Calculations on an O atom (bonded to 1 In, 1 Ga and 1 Zn; 3.01 Å from the defect) at interstitial H (charge -1; as H on metal; nearest metals Zn at 1.7 Å, Zn at 1.8 Å, Zn at 3.5 Å, Ga at 3.6 Å and In at 3.7 Å) in low-density amorphous structure of InGaZnO4 at 5.24 grams per cubic centimetre with r²SCAN (remark: not checked against measurements; a learned potential made the glass; usually not the lowest form at this charge; includes a lasting rearrangement of the glass; without the cell's charged background, about 0.2 eV higher per unit of positive charge; with the core hole its sign may differ) yield an initial-state O 1s binding-energy shift (relative to its element's mean in the defect-free film) of -0.39 eV and an initial-state O 1s binding-energy shift (relative to the same atom without the defect) of -0.42 eV.